1. monoclinic Pt6Si5 in P21/m, No. 11, -2% strain applied along the [010] axis: SCAN DOS within ~0.4 eV of EF 0.143 states/eV per atom
2. orthorhombic ordered Pd2Ge0.75Si0.25 in Pmm2, No. 25: PBEsol DOS within ~0.4 eV of EF 0.453 states/eV per atom
3. orthorhombic V3HfO8 in Immm, No. 71: BLYP DOS within ~0.4 eV of EF 0.500 states/eV per atom, degree of spin polarisation around EF 93.14 %, largest local spin magnetic moment μ_spin 1.048 Bohr magnetons
4. monoclinic NbTi5N6 in C2/m, No. 12, -3% (001) biaxial strain: PBEsol DOS within ~0.4 eV of EF 0.395 states/eV per atom, strain energy 36.12 meV per atom, average in-plane normal stress (+ tensile, − compressive) -21.17 GPa
5. trigonal Pb3Sn3C4Ge2 in P3m1, No. 156, P = 3 GPa: rev-vdW-DF2 DOS within ~0.4 eV of EF 0.205 states/eV per atom
6. trigonal Mo2WTaS8 in P3m1, No. 156: r²SCAN+rVV10 (remark: doubtful) DOS within ~0.4 eV of EF 0.166 states/eV per atom
7. trigonal Ga3B3N5As in P3m1, No. 156, P = 1 GPa: r²SCAN+rVV10 DOS within ~0.4 eV of EF 0.110 states/eV per atom
8. orthorhombic NbTa2N3 in Imm2, No. 44, +2.4% (001) biaxial strain: PBE DOS within ~0.4 eV of EF 0.136 states/eV per atom
9. W3MoGeSi7 in Amm2: PBEsol DOS within ~0.4 eV of EF 0.141 states/eV per atom
10. orthorhombic Ni6FeCu in Cmmm, No. 65: PBEsol DOS within ~0.4 eV of EF 1.019 states/eV per atom, degree of spin polarisation around EF -50.00 %, largest local spin magnetic moment μ_spin 2.717 Bohr magnetons
11. AuAlS2 in P4/mmm, +0.5% biaxial strain in the (010) plane: rev-vdW-DF2 DOS within ~0.4 eV of EF 0.327 states/eV per atom, strain energy 0.323 meV per atom, average in-plane normal stress (+ tensile, − compressive) 0.743 GPa
12. WTiAl10 in P312, -1% uniaxial strain along [0001]: PBEsol (remark: doubtful) DOS within ~0.4 eV of EF 0.471 states/eV per atom
13. orthorhombic ordered ReSe1.5Te0.5 in Pmn21, No. 31: PBE+D3(BJ) DOS within ~0.4 eV of EF 0.752 states/eV per atom
14. orthorhombic Ni3CoSi8 in Cmmm, No. 65, strained +2.25% in shear between [100] and [001]: r²SCAN DOS within ~0.4 eV of EF 0.158 states/eV per atom, strain energy 1.276 meV per atom, tangential stress 1.356 GPa
15. orthorhombic SnWS4 in Imma, No. 74, +0.5% strain applied along the [010] axis: r²SCAN DOS within ~0.4 eV of EF 0.358 states/eV per atom, strain energy 0.073 meV per atom, tension-positive uniaxial stress 0.200 GPa
16. rhombohedral Cu7Mo6 in R-3m, No. 166: PBE DOS within ~0.4 eV of EF 0.829 states/eV per atom
17. monoclinic VTaSe5 in C2/m, No. 12: LAK DOS within ~0.4 eV of EF 0.418 states/eV per atom
18. trigonal CuAgCo in P3m1, No. 156, -4.5% (0001) biaxial strain: PBE DOS within ~0.4 eV of EF 0.738 states/eV per atom, largest local spin magnetic moment μ_spin 1.606 Bohr magnetons, strain energy 61.05 meV per atom, average in-plane normal stress (+ tensile, − compressive) -18.04 GPa
19. monoclinic Zn2CuO3 in Cm, No. 8: vdW-DF-C09 (remark: doubtful) DOS within ~0.4 eV of EF 0.506 states/eV per atom
20. tetragonal Sn5CuO6 in P4mm, No. 99: MS2 DOS within ~0.4 eV of EF 0.130 states/eV per atom
21. tetragonal RhZrSr3O7 in I4mm, No. 107: r²SCAN DOS within ~0.4 eV of EF 0.278 states/eV per atom, degree of spin polarisation around EF -66.22 %, largest local spin magnetic moment μ_spin 0.621 Bohr magnetons
22. monoclinic MoNbW2Ge2Si6 in Pm, No. 6, +2% equibiaxial strain in (001), other strain components zero: PBEsol DOS within ~0.4 eV of EF 0.244 states/eV per atom, strain energy 16.36 meV per atom, average in-plane normal stress (+ tensile, − compressive) 9.030 GPa
23. orthorhombic TaV4CrO12 in Cmmm, No. 65: r²SCAN DOS within ~0.4 eV of EF 0.330 states/eV per atom, degree of spin polarisation around EF 99.93 %, largest local spin magnetic moment μ_spin 2.789 Bohr magnetons
24. monoclinic W3Nb3C2N4 in Cm, No. 8, +2.25% (001) biaxial strain: RPBE DOS within ~0.4 eV of EF 0.189 states/eV per atom
25. monoclinic Al6Cu4IrRu in P2/m, No. 10: PBE DOS within ~0.4 eV of EF 0.364 states/eV per atom
26. Ba10InAl10Bi in Pmm2: r²SCAN DOS within ~0.4 eV of EF 0.453 states/eV per atom
27. TiMoAl4 in P2/c: r²SCAN+rVV10 DOS within ~0.4 eV of EF 0.589 states/eV per atom
28. trigonal Mo3Ti3C4Si2 in P3m1, No. 156, +1.6% equibiaxial strain in (0001), other strain components zero: PW91 DOS within ~0.4 eV of EF 0.513 states/eV per atom
29. tetragonal Ni6Fe5Mn in P4/mmm, No. 123, -3% equibiaxial strain in (001), other strain components zero: PBEsol DOS within ~0.4 eV of EF 0.990 states/eV per atom, degree of spin polarisation around EF -1.40 %, largest local spin magnetic moment μ_spin 2.376 Bohr magnetons, average in-plane normal stress (+ tensile, − compressive) -15.51 GPa
30. monoclinic Ga6N5As in Cm, No. 8: optB86b-vdW DOS within ~0.4 eV of EF 0.043 states/eV per atom
31. violarite (FeNi2S4) in Fd-3m, -0.75% biaxial strain in the (111) plane: LDA DOS within ~0.4 eV of EF 0.537 states/eV per atom
32. trigonal ordered W0.5Mo0.5Al5 in P312, No. 149, P = 16 GPa: LDA DOS within ~0.4 eV of EF 0.164 states/eV per atom